Simulation summary

At the hybrid DFT (HSE06) level, ordered In0.5Ga1.5S3 [P1] (remark: doubtful: the cell and its end members may not have kept one structure) shows a mixing enthalpy with respect to Cc Ga2S3 and Cc In2S3 of 5.658 meV atom⁻¹.
According to PET-OMat-S+D3(BJ) (machine-learned potential), In3GaS6 [P1] (remark: doubtful: the cell and its end members may not have kept one structure) has a mixing enthalpy with respect to Cc Ga2S3 and Cc In2S3 of 18.01 meV atom⁻¹.